According to DFT-r2SCAN, Sc2ZrIr [#63] has a density of states at the Fermi energy including spin-orbit interaction of 0.84 per eV per atom and a cohesive energy with SOC of 5.58 eV atom⁻¹.
According to DFT-r2SCAN, Cu3Au2 [#12] has a density of states at the Fermi energy including spin-orbit interaction of 0.28 per eV per atom.
According to DFT-r2SCAN, SrIrGa4 [Cmcm] has a density of states at the Fermi energy including spin-orbit interaction of 0.38 per eV per atom.
According to DFT-r2SCAN, CsHg [#2] has a density of states at the Fermi energy including spin-orbit interaction of 0.76 per eV per atom.
According to r²SCAN+rVV10, LaYb3S6 [#11] has a density of states at the Fermi energy including spin-orbit interaction of 0.45 per eV per atom.
According to DFT-r2SCAN, Rh2IrPt [P4/mmm] has a density of states at the Fermi energy including spin-orbit interaction of 1.06 per eV per atom and a cohesive energy with SOC of 5.57 eV atom⁻¹.
According to r²SCAN+rVV10, Ta2TeS3 [#44] has a density of states at the Fermi energy including spin-orbit interaction of 0.59 per eV per atom.
According to DFT-r2SCAN, Zr3Mn2Pt [P4/mmm] has a density of states at the Fermi energy including spin-orbit interaction of 0.98 per eV per atom and a cohesive energy with SOC of 5.09 eV atom⁻¹.